| Formula | Space group | Case | Theory | Remark | Result |
|---|---|---|---|---|---|
| Si(100)-(2×1) with one H on each dimer atom and adsorbed TiBr4 | - | associative (non-dissociative) adsorption at 0.85 nm⁻² | r²SCAN+rVV10 | - | deformation energy of the surface 0.01 eV; deformation energy of the adsorbate 0.01 eV; interaction energy of the deformed adsorbate and surface -0.41 eV; nonlocal dispersion term of the adsorption energy -0.32 eV; zero-point energy change on adsorption 0.01 eV; highest harmonic wavenumber of the adsorbate 392 cm-1 |
| gaseous tetraethoxygermane (Ge(OEt)4) | - | O atom (bonded to C and Ge; one of 4 alike), molecule in vacuo | r²SCAN+rVV10 | - | bond length O-C 1.43 Å; bond length O-Ge 1.76 Å |
| one extra Sb atom in porous carbon-doped silicon oxide (SiCOH) with two methyl groups for each three Si | - | q = -1, average of the lowest-energy sites of the cells | r²SCAN | the glass is a bond-switching model | Bader charge of Sb -0.13 e; net spin moment 0 μB |
| V_O with two trapped H atoms in a-InGaZnO4 quenched at 3 K/ps | - | mean value over the sites | HISS + transition-state theory with r²SCAN prefactors | a learned potential made the glass; not checked against measurements; in r2SCAN it would probably ionise first at some sites | log10 of the lowest-barrier hop's rate per second (charge 0, from two H on metals to H2, at 100 °C) -5.3; log10 of the lowest-barrier hop's rate per second (charge 0, from two H on metals to H2, at 250 °C) 0.0; log10 of the lowest-barrier hop's rate per second (charge 0, from two H on metals to H2, at 400 °C) 3.0 |
| hydroxylated α-cristobalite SiO2(101) (single silanols, 4.9 OH/nm²) | - | band of the antisymmetric C-H stretch of CH2 bonded to C and Si (mixed with the antisymmetric C-H stretch of CH2 bonded to two C; one mode per cell) at the reacting site after the step O-H* + Si(nPr)(OMe)3 → O-Si(nPr)(OMe)2* + MeOH, in-plane cell area of 1.6 nm² | r²SCAN+rVV10 | not checked against measurements; the product may have lower forms | infrared intensity (per cell, field normal to the surface) 0.0 km/mol |
| amorphous In-Zn oxide (In:Zn = 1:2) | - | O atom (bonded to 1 In and 3 Zn; 3.47 Å from the defect) at interstitial H (charge -1; as a hydroxyl; nearest metals Zn at 2.4 Å, Zn at 2.5 Å, In at 2.6 Å, In at 2.6 Å and In at 2.8 Å) | HSE06 on r²SCAN geometries | such values missed their lab check; a learned potential made the glass; it may ionize in a larger cell; metals trap two of the electrons, and in HSE06 such forms are almost never as stable as charge +1; includes a lasting rearrangement of the glass | quadrupole coupling C_Q of ¹⁷O -3.12 MHz |
| bare Cu(111) surface | - | ordered monolayer of the phosphonic acid C11H26NO3P (R-PO(OH)2 → RPO3H* + ½ H2, R = 11-aminoundecyl), 4.55 molecules/nm², 1 per cell | optB88-vdW on rev-vdW-DF2 geometries | not checked against measurements | reaction energy per molecule (from the uncoated surface and the gas, negative if favourable) -2.80 eV |
| germanium-doped R3m InGaZnO4 with a dopant concentration of 1.4×10²¹ cm⁻³ (11.1% of the gallium sites) | - | crystalline, separate Ga and Zn layers, periodic dopants (q = 0), undoped r2SCAN cell, w/o SOC | r²SCAN | the same calculation in HSE06 missed its lab check | Fermi level above the valence band edge 3.010 eV; rise of the absorption edge 1.273 eV; optical effective mass of the electrons 0.464 m_e; unscreened plasma energy 2.01 eV |
| clean AlN(10-10) | - | reacted EtSH (split into C2H5S (on Al) and H (on N)), surface coverage 1.08 nm⁻² | r²SCAN on r²SCAN+rVV10 geometries | other products may be lower | shift of the vacuum level by the adsorbate (relative to the adsorbate-free surface) -0.20 eV |
| reaction tmm* → CH2C(CH)CH2* + H* on Ru(10-15) | - | tmm: trimethylenemethane | r²SCAN+rVV10//rev-vdW-DF2 | not checked against measurements | reaction energy (each species adsorbed separately) -0.43 eV |
| the gas-phase dissociative electron attachment e⁻ + ZnF(NH2) → Zn(NH2) + F⁻ | - | - | PBE0-D3(BJ)//ωB97X-D3(BJ) | not checked against measurements | thermochemical threshold energy at 0 K 2.01 eV |
| an antiparallel bilayer of SnS2 midway between AbC AcB and AbC BaC stacking | - | sites lettered from the bottom, anions in capitals, doped by two symmetric gates, carriers at 300 K, atoms held fixed | rev-vdW-DF2 with spin-orbit coupling | not checked against measurements | electronic free energy relative to AbC AcB stacking with 3×10¹³ holes per cm² 19.20 meV per unit cell; electronic free energy relative to AbC AcB stacking with 1×10¹³ holes per cm² 19.31 meV per unit cell; electronic free energy relative to AbC AcB stacking with 0.3×10¹³ holes per cm² 19.27 meV per unit cell; electronic free energy relative to AbC AcB stacking with no carriers 19.25 meV per unit cell; electronic free energy relative to AbC AcB stacking with 0.3×10¹³ electrons per cm² 18.96 meV per unit cell; electronic free energy relative to AbC AcB stacking with 1×10¹³ electrons per cm² 18.37 meV per unit cell |
| FeSi-type RuSi | - | P substitutional on Si | HSE | a further charge may be stable; this method missed its lab check | highest stable charge 1 e; lowest stable charge 0.00 e |
| gaseous InCl(NH2)2 | - | name: diamidochloroindium | binary-encounter-Bethe (BEB) theory on Hartree-Fock orbitals with an ωB97M-V threshold | not checked against measurements | peak total electron-impact ionization cross section 11.9 Å²; electron energy at the peak of the ionization cross section 78 eV |
| gaseous SbH2(NMe2) | - | name: (dimethylamido)dihydridoantimony | ωB97M-V without VV10//ωB97X-D3(BJ) | - | dipole moment 0.48 D |
| a-In–Ga–Zn–O with cation ratio In:Ga:Zn = 1:3:2 | - | O atom (bonded to 2 Ga and 1 Zn; 2.86 Å from the defect) at interstitial H (charge -1; as a hydroxyl; nearest metals Ga at 2.3 Å, Zn at 2.5 Å, Ga at 2.8 Å, Zn at 2.8 Å and Ga at 2.9 Å) | HSE06 on r²SCAN geometries | such values missed their lab check; a learned potential made the glass; metals trap two of the electrons, and in HSE06 such forms are almost never as stable as charge +1 | quadrupole coupling C_Q of ¹⁷O 5.22 MHz |
| the gas-phase ion-pair formation e⁻ + RhCp(CO)(NCMe) → RhCp(CO)⁻ + MeCN⁺ + e⁻ | - | NCMe: acetonitrile | B2GP-PLYP-D3(BJ)//ωB97X-D3(BJ) | not checked against measurements | thermochemical threshold energy at 0 K 11.91 eV |
| an isolated pair of neutral C and O atoms | - | lowest electronic state found, positive if the O end is positive | scalar-relativistic r²SCAN | - | dipole moment (0.6 Å apart) 1.49 D; dipole moment (0.7 Å apart) 1.36 D; dipole moment (0.8 Å apart) 1.15 D; dipole moment (0.9 Å apart) 0.89 D; dipole moment (1 Å apart) 0.59 D |
| amorphous HfO2 with 6.7 OH per nm² | - | N atom (bonded to 2 H and N, and to Hf of the surface) of intact adsorbed N2H4, coverage 0.84 per nm² | r²SCAN on r²SCAN+rVV10 geometries | one small patch, and a learned potential made the glass | Bader charge of N (ground state) -0.84 e; Bader charge of N (with the core hole, counting its charge) -0.98 e; adsorbate's gain of Bader electrons with the core hole (which overstates the charge transfer) 0.17 |
| clean Mo(110) surface | - | N atom (bonded to 2 C and Ta; one of 2 alike) of intact adsorbed Ta(NMe2)5, surface coverage 0.89 nm⁻² | r²SCAN on r²SCAN+rVV10 geometries | partly dissociated, with a bond stretched by over 18%; at best metastable, as a reacted form is lower; the hole is probably overscreened in this small cell; a charge-transfer final state, so the main line may lie higher | Bader charge of N (with the core hole, counting its charge) -1.18 e; adsorbate's gain of Bader electrons with the core hole (which overstates the charge transfer) 0.87 |
| Si on In's site near the interface of amorphous HfO2 on amorphous In2O3 | - | 3.1 Å into the amorphous In2O3 from interface 1 | TASK | one site in one model; one charge is only metastable; the glass itself may hold the carrier; includes a wider rearrangement of the stack; the same calculation in HSE06 missed its lab check | transition level above valence band of amorphous In2O3 (+2/+1) -0.26 eV |
| Al2O3 (amorphous, 7.2 surface OH per nm²) | - | N atom (bonded to H, C and N; donating an H bond to O) of intact adsorbed 1,2,4-triazole, surface coverage 0.90 nm⁻² | HSE06 ΔSCF on r²SCAN+rVV10 geometries | not checked against measurements; one small patch, and a learned potential made the glass; the surface is metastable, as it has a lower form | core-level N 1s binding-energy shift (relative to N bonded to H, C and N in gaseous triazole) -0.59 eV |
| complex of Re_Mo and a nearby H adatom in unsupported monolayer 2H-MoSe2 | - | - | HSE | the same atoms are lower as another defect; such values missed their lab check | transition level above valence band (+2/+1) 0.13 eV; transition level below conduction band (+2/+1) 1.84 eV; transition level relative to the vacuum level (+2/+1) -5.59 eV; transition level above valence band (+1/0) 0.55 eV; transition level below conduction band (+1/0) 1.43 eV; transition level relative to the vacuum level (+1/0) -5.17 eV |
| first transition state in the aqueous oxidation of the Si-H bond of Si(OH)F2-H by HO2⁻ | - | 3 further explicit waters, etchant at 1 mol/L, multistep oxidation; at this point: Si-O forms | B3LYP-D4/C-PCM | the vibrations don't confirm a saddle | Si-H distance (bond to the leaving group) 1.461 Å; magnitude of the imaginary frequency 27 cm-1; Si-O distance (forming bond) 3.370 Å; angle between the forming bond and the bond to the leaving group 71 degrees |
| amorphous In-Ga-Zn oxide (In:Ga:Zn = 1:2:1) | - | Ga atom (bonded to 4 O; 3.60 Å from the defect) at interstitial H (charge -1; as H on metal; nearest metals Zn at 1.5 Å, Ga at 2.1 Å, In at 3.3 Å, Zn at 3.4 Å and Ga at 3.5 Å) | r²SCAN | such values missed their lab check; a learned potential made the glass; usually not the lowest form at this charge; includes a lasting rearrangement of the glass | quadrupole coupling C_Q of ⁷¹Ga -14.8 MHz; field-gradient asymmetry η 0.39 |
| SiO2 on InGaZnO4 (both amorphous, model 2) | - | O atom (bonded to 3 Si at 1.75 to 1.88 Å; 4.6 Å from the defect's centre; 4.8 Å into the amorphous SiO2 from the interface) at an O vacancy (charge +2; 4.4 Å into the amorphous SiO2 from the interface) in a stack | HSE06 ΔSCF | atoms' shifts narrowly missed their lab check; one small model of the interface; not converged with the cell's size; includes this model's interface dipole | core-level O 1s binding-energy shift (relative to the mean line inside the amorphous InGaZnO4 without the defect) 4.99 eV |
| the reaction Al(CH3)3Cl* → Al(CH3)3* + Cl* on Al/Ni-terminated NiAl(110) | - | - | r²SCAN+rVV10//rev-vdW-DF2 | this method puts whole depositions too far uphill | reaction energy (each species adsorbed separately) -0.40 eV |
| NH3 adsorbed on Ir(111) precovered with 7.8 F per nm² | - | 1.03 nm² cell | RPBE//rev-vdW-DF2 | the same calculation in rev-vdW-DF2 missed its lab check on clean surfaces | adsorption energy (negative if bound) -1.98 eV; change in adsorption energy from the clean surface (positive if weaker) -1.24 eV |
| a free-standing (-111) film of 2 cation layers cut from monoclinic (P21/c) Hf0.5Zr0.5O2 | - | Hf and Zr in alternate planes, bare | PBEsol on r²SCAN+rVV10 geometries | not checked against measurements | surface energy (mean of both faces) 1.10 J/m2; energy relative to the bulk monoclinic (P21/c) phase 753.8 meV per cation; magnitude of the difference between its faces' vacuum levels 0.05 eV |
| alpha-Si3N4 | P31c | Se on N's site, on the 6c site with 3 Si neighbours at a mean 1.73 Å | DD-RSH-CAM | a charge may not be stable; the carriers may be the host's own; this method missed its lab check | transition level above valence band (-3/-4) 6.95 eV; transition level below conduction band (-3/-4) 0.30 eV |
| 3C-SiC | F-43m | Ba on Si's site, charge +2, 4 unpaired electrons | HSE06 (partly with r²SCAN force constants) + T-matrix | not checked against measurements; the defect's scattering is probably a little low; a weak resonance can come from the cell's size; leaves out scattering by the defect's spin or reorientation | resonant phonon-scattering frequency 3.0 THz |
| monoclinic ZrO2 | - | Rh substitutional on Zr, spin-polarized, total moment 2 μB at charge state +1 and 1 μB at charge state 0 | r²SCAN | such energies were too low in their lab check | vertical emission energy if radiative (electron capture at charge +1) 2.81 eV; vertical photoionization energy (electron release from charge 0) 4.12 eV |